First-principles data

We ran SevenNet-0 (machine-learned potential) on Cu3In2GaSe6 (P-4m2) (+1% biaxial strain in the (001) plane, other dimensions held) and found that its elastic strain energy is 1.678 meV per atom and its direction-averaged in-plane stress σip (positive for tension) is 1.072 GPa. When Y2TaNbO8 (C2) (-1.5% biaxial strain in the (100) plane) is calculated with DFT (PBEsol), the elastic strain energy is 5.860 meV per atom and the direction-averaged in-plane stress σip (positive for tension) is -5.010 GPa. We ran PET-OMAD-S+D3(BJ) (machine-learned potential) on Bi₆Te₅Se (P3m1, No. 156) (under biaxial strain of -1% in the (0001) plane) and found that its elastic strain energy is 0.816 meV per atom and its direction-averaged in-plane stress σip (positive for tension) is -0.427 GPa. When KZnP (P6₃/mmc, No. 194) (under biaxial strain of +2% in the (0001) plane) is calculated with r2SCAN meta-GGA, the elastic strain energy is 8.031 meV per atom and the direction-averaged in-plane stress σip (positive for tension) is 2.848 GPa. When W2MoN3 (P3m1) (-1% biaxial strain in the (0001) plane) is calculated with AM05 (remark: doubtful), the elastic strain energy is 3.347 meV per atom. When LiAgSe (P2₁, No. 4) (under biaxial strain of +1% in the (001) plane) is calculated with PET-OMat-S+D3(BJ) (machine-learned potential) (remark: doubtful), the elastic strain energy is 0.939 meV per atom and the direction-averaged in-plane stress σip (positive for tension) is 0.721 GPa. We ran MACE-MPA-0+D3(BJ) (machine-learned potential) on SnGe3Si2N8 (Pm) (+0.5% biaxial strain in the (010) plane) and found that its elastic strain energy is 0.695 meV per atom and its direction-averaged in-plane stress σip (positive for tension) is 1.755 GPa. When CoNiGe₂ (Pmc2₁, No. 26) (uniaxial strain ∥ [010]: -1%) is calculated with MACE-MPA-0 (machine-learned potential), the elastic strain energy is 0.371 meV per atom and the stress along the uniaxial loading direction (positive for tension) is -0.882 GPa. When 2H-SiGe (uniaxial strain ∥ [11-20]: -1.2%) is calculated with r2SCAN meta-GGA, the elastic strain energy is 1.645 meV per atom and the stress along the uniaxial loading direction (positive for tension) is -2.037 GPa. When rosiaite-type SrSb₂O₆ (uniaxial strain ∥ [0001]: -1%) is calculated with PBE+D3(BJ), the elastic strain energy is 0.363 meV per atom and the stress along the uniaxial loading direction (positive for tension) is -0.768 GPa. When Mo₂SSeTe₂ (P3m1, No. 156) (+1.5% (0001) biaxial strain, out-of-plane dimension fixed) is calculated with SevenNet-0+D3(BJ) (machine-learned potential), the elastic strain energy is 6.221 meV per atom and the direction-averaged in-plane stress σip (positive for tension) is 3.002 GPa. We ran DFT-LDA on a 2D sheet of As₂Se₃ (-1.2% uniaxial strain along the shortest lattice vector) and found that its elastic strain energy is 1.190 meV per atom and its uniaxial membrane stress (negative in compression) is -0.816 N/m.